First-principles data

ScGe$_2$BiTe$_5$ in #156, (0001) biaxial strain, ε = -2% by r²SCAN+rVV10 -> hole mass (harmonic mean over directions) 0.212 m_e, energy relative to the unstrained cell 6.987 meV/atom, mean in-plane stress, positive in tension -1.871 GPa
W$_4$SeTe$_7$ in #156 by rSCAN (remark: doubtful) -> hole mass (harmonic mean over directions) 1.286 m_e